Computed values

| formula | space group | system | method | result |
|---|---|---|---|---|
| Pd2Fe3Co2 | Cm | on the lattice of Mn2Fe3Co2 | hybrid DFT (HSE06) | density of states within about 0.2 eV of the Fermi level 0.313 states/eV per atom; spin polarisation near the Fermi level -44.40 %; largest spin moment on one atom 3.051 μB |
| BiScCaRaO6 | F-43m | - | MVS | calculated band gap 3.30 eV |
| RhTa4 | I4/m | - | DFT (r2SCAN) | lattice constant a 7.183 Å; lattice constant c 3.321 Å; density 16.03 g/cm³; mean distance to the nearest neighbour 2.802 Å; shortest distance from Ta to its first shell of neighbours 2.802 Å; longest distance from Ta to its first shell of neighbours 2.826 Å |
| Ga3InAsP3 | Amm2 | - | DFT (r2SCAN) | transverse speed of sound in a polycrystal 3.192 km/s; elastic Debye temperature 375.4 K |
| In3GaSe3S | R3m | - | rev-vdW-DF2 | calculated smallest direct gap 0.248 eV |
| TaBiBa2O6 | R-3 | at 6 GPa | evGW0@PBEsol | onset of strong absorption (10 per μm) 4.213 eV; reflectance at 589 nm 14.83 %; refractive index at 589 nm 2.252; extinction coefficient at 589 nm 0.000; refractive index at 193 nm 2.792; extinction coefficient at 193 nm 1.178 |
| Ga2In4N3As3 | P3m1 | +2.25% equibiaxial strain in (0001), other strain components zero | PET-OMat-S (machine-learned potential) | energy relative to the unstrained cell 9.020 meV/atom; mean in-plane stress, positive in tension 2.970 GPa |
| CoPd2IrGe8 | C2 | at 3 GPa | LAK | density of states within about 0.4 eV of the Fermi level 0.267 states/eV per atom |
| Co2Y2Mg3 | Cmmm | sheared by +1.2% between the [100] and [010] axes | hybrid DFT (HSE06) | density of states within about 0.2 eV of the Fermi level 0.344 states/eV per atom; energy relative to the unstrained cell 0.359 meV/atom; shear stress 0.421 GPa |
| Ta2Cr3C2N3 | P3m1 | -1.5% biaxial strain in the (0001) plane | PBEsol+DMFT | largest lasting moment of a d shell in the paramagnet 0.286 μB; largest instantaneous moment of a d shell 1.905 μB; mass enhancement of the quasiparticles 1.257 |
| In6Co | P4/mmm | uniaxially strained by -1% along [100] | PET-OMat-S (machine-learned potential) | energy relative to the unstrained cell 0.243 meV/atom; uniaxial stress, positive in tension -0.350 GPa |
| Mg3CdSn2O6 | P4mm | - | TASK | mean electron effective mass 0.40 m_e |